Simulation summary

When an O atom (neighbours In at 2.08 Å (which has 5 O), In at 2.08 Å (5 O), In at 2.12 Å (5 O)) in underdense amorphous InGaZnO4 of density 4.75 g/cm³ (quenched, defect-free, sample ID 7, 1 eV broadening applied, energy calibrant: measured ZnO peak) is calculated with r2SCAN with a full core hole (remark: such values missed their lab check; a learned potential made the glass), the O K-edge onset energy (σ = 0.25 Mb) is 531.38 eV, the spectral centroid Ec of the oxygen K-edge absorption in the range 528 to 548 eV is 538.46 eV, the O K-edge XAS peak position (1st of 3 peaks) is 533.0 eV, the position of the 2nd of 3 oxygen K-edge absorption peaks is 539.9 eV and the position of the 3rd of 3 oxygen K-edge X-ray absorption peaks is 544.5 eV.
When a Ga atom (bonded to 4 O; 3.10 Å from the defect) at interstitial H (charge +1; as a hydroxyl; nearest metals Zn at 2.4 Å, Zn at 2.6 Å, Zn at 3.1 Å, Ga at 3.1 Å and Zn at 3.1 Å) in non-crystalline Ga-Zn oxide of metal composition Ga:Zn = 1:5 is calculated with HSE06 on r2SCAN geometries (remark: such values missed their lab check; a learned potential made the glass), the ⁷¹Ga NMR quadrupolar coupling parameter C_Q is 17.4 MHz.
When gaseous Ni(CO)2 (name: dicarbonylnickel) is calculated with binary-encounter-Bethe (BEB) theory on G0W0 levels//ωB97X-D3(BJ) (remark: not checked against measurements), the total EI cross section (50 eV) is 9.26 Å², the total EI cross section (70 eV) is 10.4 Å², the total EI cross section (100 eV) is 10.8 Å², the total EI cross section (200 eV) is 9.83 Å², the total EI cross section (500 eV) is 6.63 Å² and the total EI cross section (1000 eV) is 4.29 Å².
When Na solute in Nb4N3 (I4/mmm) (Δμi ≤ 0 and vacancy E_f ≥ 0 as the only bounds on the rich limits, no limits from other compounds) is calculated with PBEsol on r2SCAN geometries (remark: not checked against measurements), the Q_int (equilibrium, Nb-rich, from the most stable site) is 8.46 eV and the Q_int (equilibrium, N-rich, from the most stable site) is 10.49 eV.
When an H atom (of a hydroxyl; nearest O at 0.982 and 1.95 Å; its O has Zn at 2.03 Å (which has 5 O), Zn at 2.19 Å (4 O), In at 2.28 Å (6 O)) at an O vacancy holding two H (charge +2; as one H on metal and a hydroxyl; the missing O was bonded to 2 Ga and 1 Zn; nearest metals Ga at 1.8 Å, Ga at 1.9 Å, Zn at 2.6 Å, Zn at 3.2 Å and Ga at 3.4 Å) in amorphous 1:3:6 indium-gallium-zinc oxide is calculated with r2SCAN (remark: such values missed their lab check, which had only other elements; a learned potential made the glass), the electric quadrupole coupling constant C_Q of the ²H nucleus is 0.245 MHz and the η (EFG) is 0.03.
When the reaction Hf(HN(CH3)2)(N(CH3)2)(NH2)(Cp)* → Hf(N(CH3)2)(NH2)(Cp)* + HN(CH3)2* on Hf/N-terminated HfN(100) is calculated with harmonic transition-state theory on RPBE//rev-vdW-DF2 (remark: the barrier may be far too high, as the path may not begin at the reactant's lowest pose; no saddle, as the path falls straight to the products), the lg(k_fwd/s⁻¹) at 200 °C is 12.3, the lg(k_fwd/s⁻¹) at 300 °C is 12.5, the lg(k_fwd/s⁻¹) at 400 °C is 12.7 and the lg(k_rev/s⁻¹) at 300 °C, site-normalised, unit coverages is 2.1.
When a single Ta adatom on Ir(110) is calculated with transition-state theory on r2SCAN+rVV10 with PBEsol's prefactor (remark: this method missed its lab check on barriers; the program warned about an electronic state; the slab's magnetism may be an artefact), the Γ_hop per path in the easiest direction at 25 °C is 0.0015 s⁻¹, the Γ_hop per path in the easiest direction at 100 °C is 1.6 s⁻¹, the Γ_hop per path in the easiest direction at 250 °C is 4300 s⁻¹ and the Γ_hop per path in the easiest direction at 400 °C is 350000 s⁻¹.
When Au-site Zn in AuAl2 (Fm-3m) (Δμi ≤ 0 and vacancy E_f ≥ 0 as the only bounds on the rich limits, no limits from other compounds) is calculated with PBEsol on r2SCAN geometries (remark: not checked against measurements), the heat of solution of bulk zinc at the Au-rich limit is 1.48 eV and the heat of solution of bulk zinc at the Al-rich limit is 0.12 eV.
We ran PBEsol ΔSCF on r2SCAN+rVV10 geometries on an O atom (in ClMoO2; bonded to Mo, and to Y of the surface) of reacted MoO2Cl2 (split into ClMoO2 (on O and Y) and Cl (on Y)) on fluorinated (111)-oriented bixbyite Y2O3 surface with 3.1 μ-F per nm² (0.52 nm⁻² coverage) (remark: not checked against measurements; other products may be lower; less sure, as electrons probably drifted into a level that the hole pulls down) and found that its EB(O 1s) − EB(O 1s, O bonded to Mo in MoO2Cl2 gas) is -2.06 eV.
We ran RPBE//rev-vdW-DF2 on the reaction NH3* + F* → NH2* + HF* on Ru(0001) precovered with 13.8 O per nm² (periodic surface cell of 1.02 square nanometres) (remark: the layer rearranges into a higher form than its reference, and a lower one may exist) and found that its activation energy Ea (reference: reactants adsorbed separately) is 0.34 eV, its activation energy of the reverse reaction from the separately adsorbed products is 0.85 eV and its difference in gas-referenced transition-state energy between the covered and clean surfaces (covered − clean) is 1.94 eV.
When an In atom (bonded to 5 O and 1 H; to 6 O without the defect; 2.07 Å from the defect) at an O vacancy holding one H (charge +1; as H on metal; the missing O was bonded to 1 In and 2 Ga; nearest metals Ga at 1.6 Å, In at 2.3 Å, Ga at 2.7 Å, Ga at 2.9 Å and Ga at 3.2 Å) in non-crystalline In-Ga oxide of metal composition In:Ga = 1:5 is calculated with r2SCAN (remark: not checked against measurements; a learned potential made the glass; includes a lasting rearrangement of the glass; without the cell's charged background, about 0.2 eV higher per unit of positive charge; with the core hole its sign may differ), the initial-state chemical shift of the In 1s binding energy from its mean in the defect-free film is 0.62 eV and the ΔEB(In 1s, initial state) with respect to the same site in the defect-free cell is 0.81 eV.
When an N atom (bonded to 2 H and C; N-C 1.46 Å) of gaseous ethylenediamine (free molecule) is calculated with all-electron r2SCAN ΔSCF on r2SCAN+rVV10 geometries, the N 1s XPS peak shift in binding energy, referenced to N with 3 bonded H neighbours in NH3 vapour is -1.00 eV.
We ran r2SCAN+rVV10 on a surface Al atom (bonded to 9 Al, and to Pt of the adsorbate; level with the adsorbate-free surface's top heavy atom) beside reacted Pt(MeCp)Me3 (split into C3H9Pt (on Al) and C6H7 (on Al)) on clean Al(111) (0.91 nm⁻² coverage) (remark: other products may be lower) and found that its shortest Al–Al bond length is 2.76 angstrom, its longest Al–Al bond length is 3.00 angstrom and its Al–Pt bond length to the adsorbate is 2.52 angstrom.
We ran ωB97M-V/SMD//B3LYP-D4 with no outer waters on the aqueous [MoO2(C2HO4)2(C2O4)]²⁻ ion (distorted octahedral, singlet, ligand bound by 4 carboxyl O, protonated at carboxyl O ×2; ligand, in any protonation state: oxalate) and found that its HOMO energy is -10.150 eV, its LUMO level (possibly a diffuse orbital) is -0.596 eV, its ΔE_solv (continuum model) is -634.8 kJ/mol and its dipole moment μ about the centre of mass is 6.24 D.
We ran HISS on a Si dangling bond (backed by three O) near the interface of SiO2 on Si(110) (4.3 Å into the amorphous SiO2 from interface 2, total charge 0, reaction: Si-H + HF → Si-F + H2) (remark: one path at one site in one model; the reactants have a lower arrangement; not checked against measurements) and found that its forward activation energy is 1.45 eV and its reaction energy, ΔE is -1.34 eV.
We ran PBE0-D3(BJ) on r2SCAN+rVV10 geometries on the reaction Al-O + NH3 → Al-NH2 + H-O of one molecule with one Al-O bond in a-Al2SiO5 (attack on the Al of one AlO4 unit, at a 1.72 Å bond selected for a low-lying TS and product, leaving O shared by 2 Al at an angle of 169°) (remark: the same calculation in r2SCAN+rVV10 missed its lab check on reaction energies; a learned potential made the glass; other bonds change too; the search is unsure in glasses with a metal; the attacked bond doesn't fully break) and found that its net reaction energy E_rxn (reference: molecule in vacuum and empty glass matrix, negative values favorable) is -1.28 eV.
When a C atom (in C2H9N2Si; bonded to 3 H and N; one of 2 alike) of the adsorbed product of the step O-SiH(NMe2)2* + NH3 → O-SiH(NH2)(NMe2)* + HNMe2 (earlier: SiH(NMe2)3 binds at O-H and loses NMe2 as HNMe2) on OH-terminated α-cristobalite SiO2(101) bearing 4.9 single Si–OH groups per square nanometer (0.61 nm⁻² coverage) is calculated with PBEsol ΔSCF on r2SCAN+rVV10 geometries (remark: not checked against measurements; the product may have lower forms), the C 1s core-level shift (CLS) referenced to C with 3 H and one N as bonded neighbors in the free tris(dimethylamino)silane (3DMAS) molecule is -0.02 eV.
We ran HSE06 on r2SCAN+rVV10 geometries on (Si, Ce)-codoped t-HfO2 (P42/nmc) with dopants on 3.12% and 3.12% of cation sites, respectively (relaxed lattice parameters and positions (zero stress), one Hf30SiCeO64 SQS, no configurational averaging) (remark: not checked against measurements; the tetragonal cell is distorted, and is tetragonal only on average) and found that its theoretical energy gap (counting any defect levels) is 4.08 eV.
When an In atom (bonded to 6 O; 3.51 Å from the defect) at an O vacancy holding two H (charge 0; as two H on metals; the missing O was bonded to 2 Ga and 1 Zn; nearest metals Ga at 1.6 Å, Ga at 2.1 Å, Zn at 2.1 Å, Ga at 3.2 Å and In at 3.5 Å) in amorphous In-Ga-Zn oxide (In:Ga:Zn = 10:1:1) is calculated with HSE06 on r2SCAN geometries (remark: such values missed their lab check, which had only other elements; a learned potential made the glass; includes a lasting rearrangement of the glass), the ¹¹⁵In nuclear quadrupole coupling constant (C_Q) is 222 MHz.
We ran optB88-vdW//rev-vdW-DF2 on single O atom on CoSi(100) (Co/Si termination) with 3.4 preadsorbed CO per nm² (periodic surface cell of 1.17 square nanometres) (remark: the same calculation in rev-vdW-DF2 missed its lab check on clean surfaces) and found that its ΔEf [H2O(g)/H2(g) reference] is -0.58 eV and its change in E_ads with respect to the pristine surface (positive = less strongly bound) is 0.00 eV.
We ran r2SCAN on O_i defect in amorphous In-Ga-Zn oxide, cation ratio In:Ga:Zn = 5:1:6 (at a site where it rests at charge 0 as a peroxide ion, with O bonded to Ga at 1.88 Å, In at 2.37 Å, and O bonded to Zn at 2.01 Å, Zn at 2.12 Å, In at 2.36 Å) (remark: a learned potential made the glass; not checked against measurements, and a related check on crystals missed; one site in one model; includes a lasting rearrangement of the glass) and found that its E(0/-2) - E_VBM is 0.28 eV.
We ran r2SCAN on HSE06 geometries on Al-site Co in AlN (charge +1, spin 5/2, about C3v symmetry, nucleus: N with 4 Al at 1.89 Å, 4.74 Å from the atom with the most spin, mean of 9 alike) and found that its ¹⁴N nuclear quadrupole coupling constant is 0.12 MHz and its Voronoi atomic spin population ρ is 0.015 electrons.
When gaseous Hf(NMe2)3(OMe) (name: tris(dimethylamido)(methoxo)hafnium) is calculated with G0W0@ωB97X-D3(BJ)//ωB97X-D3(BJ) (remark: not checked against measurements), the binding energy of the occupied level numbered 7 from the HOMO, degenerate sets counted once is 15.0 eV, the binding energy of the occupied level numbered 8 from the HOMO, degenerate sets counted once is 15.1 eV, the binding energy of the occupied level numbered 9 from the HOMO, degenerate sets counted once is 15.3 eV, the binding energy of the occupied level numbered 10 from the HOMO, degenerate sets counted once is 15.8 eV, the binding energy of the occupied level numbered 11 from the HOMO, degenerate sets counted once is 19.6 eV and the binding energy of the occupied level numbered 12 from the HOMO, degenerate sets counted once is 21.6 eV.
When a surface In atom (bonded to 5 O, and to O of the adsorbate; 1.0 Å below the adsorbate-free surface's top heavy atom; one of 2 alike) beside intact adsorbed acetylacetone (enol) on bare bixbyite In2O3(111) (coverage 0.56 per nm²) is calculated with r2SCAN on r2SCAN+rVV10 geometries (remark: at best metastable, as a reacted form is lower), the net Bader charge of the indium atom in the ground state is 1.92 e and the final-state Bader charge of In, including the core-hole charge is 2.37 e.